Formula & Space group & Case & Method & Remark & ΔΦ relative to the clean surface [eV] \\
\hline
ruthenium & #194 & cobalt as a solute on the (0001) face, unreconstructed vicinal (01-19) surface, close-packed A-type step (square microfacet), alternating A and B steps, average terrace width 10.5 Å, one Co per 8.1 Å of step length, Co adatom at an hcp hollow site on the terrace & PBEsol & converged only to about 0.04 eV & -0.14 \\